HSE06 gives orthorhombic ZnSiN2 (space group Pna21) a magnetic moment per atom of 0.0 μB per atom. r²SCAN gives Mo₂₄IrSi₇ (space group Im-3) a magnetic moment per atom of 0.0 μB per atom. r²SCAN gives Cu8As (space group Cmcm) a magnetic moment per atom of 0.0 μB per atom. HSE06 gives K₂Mo₂O₇ (dipotassium dimolybdate) (space group P-1) a magnetic moment per atom of 0.0 μB per atom. r2SCAN+rVV10 predicts that thortveitite-type lutetium disilicate has a magnetic moment per atom of 0.0 μB per atom. r²SCAN gives V₄IrC₂ (space group Cmcm) a magnetic moment per atom of 0.0 μB per atom. r²SCAN gives Nd2BiO (space group P4/nmm) (remark: 4f moments left out) a magnetic moment per atom of 0.0 μB per atom. vdW-DF-cx gives CdI2-type hafnium(IV) selenide a magnetic moment per atom of 0.0 μB per atom. r²SCAN gives PbFCl-type lanthanum fluoroselenide (space group P4/nmm) a magnetic moment per atom of 0.0 μB per atom. r²SCAN predicts that CaZrO3 (space group R-3) has a magnetic moment per atom of 0.0 μB per atom. r2SCAN+rVV10 gives orthorhombic BiSbSe₃ (space group Pnma) a magnetic moment per atom of 0.0 μB per atom. r2SCAN+rVV10 gives Y10Ga3Si3 (space group P-62m) a magnetic moment per atom of 0.0 μB per atom. r2SCANh predicts that LuY₃Bi₈Ta₄O₂₈ (space group P2/m) has a magnetic moment per atom of 0.0 μB per atom. r²SCAN predicts that AgAl31O48 (space group R3) (remark: the magnetic order is undecided) has a magnetic moment per atom of 0.0 μB per atom. r2SCAN+rVV10 predicts that La16MgPd15Sb32 (space group I-42m) has a magnetic moment per atom of 0.0 μB per atom. r2SCAN+rVV10 gives SrZnSe₂ (space group P-4m2) a magnetic moment per atom of 0.0 μB per atom. r2SCAN+rVV10 predicts that Ba₂P₂S₅ (space group Pca2₁) has a magnetic moment per atom of 0.0 μB per atom. r²SCAN predicts that Er₅Sc₂Pd₂Te₂ (space group Imm2) (remark: 4f moments left out) has a magnetic moment per atom of 0.0 μB per atom. r²SCAN gives AgHg₂InSe₄ (space group I-42m) a magnetic moment per atom of 0.0 μB per atom. HSE06+D3 gives Sc₃BO₆ (space group Cmc2₁) a magnetic moment per atom of 0.0 μB per atom. r²SCAN predicts that LaScGe₃ (space group P6₃/mmc) has a magnetic moment per atom of 0.1 μB per atom. r2SCAN+rVV10 gives Ca₈Ga₂Al (space group C2/m) (remark: the magnetic order is undecided) a magnetic moment per atom of 0.1 μB per atom. r²SCAN predicts that Y₄CoGa₃ (space group Pmm2) has a magnetic moment per atom of 0.1 μB per atom. HSE06 gives CdIn4P4S (space group R3m) a magnetic moment per atom of 0.0 μB per atom. r²SCAN gives GdMg₂Sn (space group P4/mmm) a magnetic moment per atom of 0.0 μB per atom. r²SCAN predicts that MgCN₂ (magnesium carbodiimide) (space group I-42d) has a magnetic moment per atom of 0.0 μB per atom. r²SCAN gives Hf₃SnO₈ (space group I-42m) a magnetic moment per atom of 0.0 μB per atom. r²SCAN gives KCu₄As₂ (space group R-3m) a magnetic moment per atom of 0.0 μB per atom. r2SCAN+U gives Mg₄VO₅ (space group C2/m) a magnetic moment per atom of 0.0 μB per atom. r²SCAN predicts that zinc blende lithium fluoride (space group F-43m) has a magnetic moment per atom of 0.0 μB per atom. r2SCAN+D4 gives UNBr (uranium nitride bromide) (space group R-3m) (remark: the magnetic order is undecided) a magnetic moment per atom of 0.7 μB per atom. r2SCANh gives HgZn₁₅Nb₈N₂₄ (space group P1) a magnetic moment per atom of 0.0 μB per atom.